formula & case & theory & remark & isotropic component of the phosphorus-31 hyperfine tensor [MHz] & b(³¹P) (A∥ = a + 2b) [MHz] \\
\hline
cubic GaP & nearest-neighbor Zn_Ga–Zn_Ga pair, charge -1, spin 1/2, about C2v symmetry, nucleus: P with 4 Ga at 2.36 to 2.38 Å, 7.7 Å from the atom with the most spin, mean of 2 alike & r2SCAN on HSE06 geometries & probably depends on the cell's size; the isotropic part lacks core polarization & 16.4 & 10.7 \\